DFT results

According to PBEsol, Nb2Ge (space group P-62m) has a compression modulus of 192 GPa.
According to HSE06, Ta4C3Si (space group Pmm2) has a compression modulus of 255 GPa.